Crystal	Case	Theory	C-C distance in the transition state (breaking bond) [Å]	Magnitude of the transition state's imaginary frequency (rigid slab) [cm-1]	Net Bader charge on the adsorbate in the transition state [e]	Zero-point correction to the forward barrier [eV]
reaction cyclo[C(CHC)CHCHCHCH]* → CHCHCHC(CH)CHC* on Ru(0001) precovered with 3.9 O per nm²	supercell area of 1.02 nm²	rev-vdW-DF2	2.01	402	-0.95	-0.08
the reaction CC(O)CHCO* → CHC(C)O* + CO* on Rh(211)	-	rev-vdW-DF2	1.73	368	-0.69	-0.08
the reaction CC(O)CO* → CCO* + CO* on Mo(111)	-	rev-vdW-DF2	1.88	305	-2.61	-0.07